{"compound": "SnNb3S6", "space_group": "P6322, hexagonal", "system": "Sb_Nb (site 2 of 2), 1 in 12", "method": "PBEsol", "substitution energy E_sub [eV]": 4.89}
{"compound": "AlIn2Zr3", "space_group": "P4/mmm, tetragonal", "system": "Sn_Al, 1 in 4", "method": "LDA", "remark": "doubtful: it includes the strain energy of another functional's geometry", "substitution energy E_sub [eV]": -0.03}
{"compound": "Mg2ZnBN3", "space_group": "P63/mmc", "system": "Li substituting for Zn, 1 in 6", "method": "optB88-vdW", "remark": "doubtful: it includes the strain energy of another functional's geometry", "substitution energy E_sub [eV]": 0.44}
{"compound": "layered perovskite distrontium ruthenate", "space_group": "I4/mmm, tetragonal", "system": "Y_Ru, 1 in 5", "method": "HSE06", "substitution energy E_sub [eV]": -5.80}
{"compound": "copper aluminum ditelluride", "space_group": "I-42d, tetragonal", "system": "Li_Cu, 1 in 8", "method": "SOGGA", "substitution energy E_sub [eV]": -1.34}
{"compound": "Zn3BeTe4", "space_group": "P3m1, trigonal", "system": "Al_Be, 1 in 4", "method": "PBEsol", "substitution energy E_sub [eV]": 0.83}
{"compound": "InCuPdHf", "space_group": "F-43m, cubic", "system": "Au_Pd, 1 in 8", "method": "MS-B86bl", "remark": "doubtful: it includes the strain energy of another functional's geometry", "substitution energy E_sub [eV]": 0.45}
{"compound": "Pd2Ge", "space_group": "P31m, trigonal", "system": "As_Ge (site 2 of 2), 1 in 9", "method": "r²SCAN", "substitution energy E_sub [eV]": 0.26}